First-principles data

the gas-phase ion-pair formation e⁻ + In(CH2tBu)Cl2 → InCl2⁻ + CH2tBu⁺ (rearranged) + e⁻; B2GP-PLYP-D3(BJ)//ωB97X-D3(BJ) (remark: not checked against measurements); thermochemical threshold Eth(0 K): 5.77 eV
pyridine adsorbed on bare InP(110), coverage 0.68 × 10¹⁴ cm⁻², molecular state; ωB97M-V//r2SCAN+rVV10 (remark: the same calculation in r2SCAN+rVV10 missed its lab check); adsorption energy (negative if bound): -1.35 eV
pair of neutral Cu and La atoms in vacuum, lowest state identified, negative values mean the lanthanum end is negative; scalar-relativistic r2SCAN; μ at 0.7 Å separation: 1.59 D; μ at 0.8 Å separation: 2.13 D; μ at 0.9 Å separation: 2.94 D; μ at 1 Å separation: 4.06 D; μ at 1.1 Å separation: 5.06 D; μ at 1.2 Å separation: 5.75 D
Mo3Al in Pm-3n, randomly placed Mo vacancies, 3.1 per 100 lattice sites, or 4% of the Mo sites; r2SCAN on PBEsol geometries; rough proportion of the projected density of states (PDOS) at the Fermi energy due to aluminum: 1 %; rough proportion of the projected density of states (PDOS) at the Fermi energy due to molybdenum: 99 %
the reaction Ir(C2H4)2(acac)(g) + 35/4 O2(g) → Ir(s) + 7 CO2(g) + 2 CO(g) + 4 H2(g) + 7/2 H2O(g), acac: acetylacetonate; rev-vdW-DF2 (remark: this method missed its lab check, putting depositions too far uphill); electronic energy change of the reaction, ΔE: -33.57 eV; ΔrG at 200 °C, pi = 1 bar for every gas: -38.36 eV; ΔrG at 300 °C, pi = 1 bar for every gas: -39.21 eV; ΔrG at 400 °C, pi = 1 bar for every gas: -40.08 eV
rutile-phase TiO2 containing 1 Al in place of Ti and 1 F in place of O per 8 formula units, lowest-energy configuration found, (110) film coherently strained to MoO2, space group P1; HSE06 on r2SCAN+rVV10 geometries (remark: not checked against measurements); calculated band gap: 3.9 eV
bare tungsten(110), MoCl5 adsorbed on a full inhibitor layer of 1,3-dimethylimidazol-2-ylidene (bound by IMe → C5H7N2* + ½ H2; 3.4 per nm²), 1.48 nm² periodic slab model; r2SCAN+rVV10 (remark: not checked against measurements); adsorption energy for molecular (undissociated) adsorption, negative if favorable: -3.44 eV
cubic PbAu2 in Fd-3m, geometry optimized at the r²SCAN level; PBEsol + Boltzmann transport with a constant mean free path (remark: the same calculation in r2SCAN missed its lab check); weak-field ordinary Hall coefficient at 295 K: -22.0 ×10⁻¹⁰ m³/C
β-Si3N4(0001) with surface densities of 6.0 nm⁻² for NH2 and 6.0 nm⁻² for NH, band of the symmetric N-H stretch of NH2 bonded to Hf and Si (one mode per cell) at the reacting site after the step N-H* + Hf(NEtMe)4 → N-Hf(NEtMe)3* + HNEtMe, slab model with a cell area of 1.5 nm²; r2SCAN+rVV10 (remark: such values missed their lab check in r2SCAN+rVV10; the product may have lower forms); harmonic vibrational frequency: 3443 cm⁻¹; anharmonic wavenumber ν̃_anh (Morse approximation): 3285 cm⁻¹; ω_harm (D in place of H): 2491 cm⁻¹
orthorhombic Pd3NaH2 in Cmmm, crystal structure from r2SCAN, cell edges c, a, b in order of increasing length; LAK + Boltzmann transport with a constant relaxation time (remark: the same calculation in r2SCAN missed its lab check on Hall coefficients for a constant mean free path; the mean Hall coefficient's sign depends on the scattering that is assumed; so anisotropic that a polycrystal's value can lie far from the mean); ordinary Hall coefficient R0 at 295 K in a weak field parallel to a (negative for electron-like carriers): -2.15 ×10⁻¹⁰ m³/C; ordinary Hall coefficient for B ∥ b and ωcτ ≪ 1 at 295 K (RH < 0 for electrons): -1.75 ×10⁻¹⁰ m³/C; low-field ordinary Hall coefficient RH at 295 K for B ∥ c: -0.988 ×10⁻¹⁰ m³/C; direction-averaged ordinary low-field Hall coefficient RH at 295 K (negative for electrons): -1.63 ×10⁻¹⁰ m³/C
Al(CH3)F2* → Al(CH3)F* + F* on Al/Co-terminated CoAl(110); optB88-vdW//rev-vdW-DF2 (remark: the same calculation in rev-vdW-DF2 missed its lab check); reaction barrier measured from the adsorbed reactant: 0.63 eV; apparent activation barrier, referenced to the gas-phase reactant: -1.12 eV
the gas-phase dissociative ionization e⁻ + Ir(CO)(NO) → Ir(NO)⁺ + CO + 2 e⁻; CCSD(T)//ωB97X-D3(BJ) (remark: not checked against measurements; some of this molecule's thresholds have a large triples correction; includes a large, rough spin-orbit shift; spin-contaminated); thermochemical threshold Eth(0 K): 10.74 eV
wz-AlN:Ca,Ge with 12.5% Ca and 12.5% Ge as percentages of all cation sites, relaxed lattice parameters and positions (zero stress), one Al36Ca6Ge6N48 SQS, no configurational averaging; DFT (LDA); static k value perpendicular to the c-axis at fixed strain: 9.21; clamped static relative permittivity along the c axis: 10.35
tetragonal Cu2SrSi2 in I4/mmm, geometry optimized at the r²SCAN level; r2SCAN + SOC + Boltzmann transport with a constant mean free path (remark: the same calculation in r2SCAN missed its lab check); Hall carrier concentration nH at 295 K (from the magnitude of the mean RH): 18.4 ×10²² cm⁻³; μH/λ at 295 K (mean free path λ in nm): 0.271 cm²/Vs
α-quartz SiO2 in P3221, vacancy of O next to a vacancy of O, charge +1, spin 1/2, about C1 symmetry, nucleus: Si with 3 O at 1.62 to 1.64 Å and 1 Si at 2.41 Å, 2.41 Å from the atom with the most spin; DD-PBE0 on HSE06 geometries (remark: this charge is never the stable one); site spin magnetisation (Voronoi-cell integration): 0.117 electrons
TiCl4⁻ + CO dissociation channel of gas-phase TiCl4(CO)⁻; ωB97M-V//ωB97X-D3(BJ) (remark: not checked against measurements; far from the other functionals); fragmentation energy at 0 K: 0.09 eV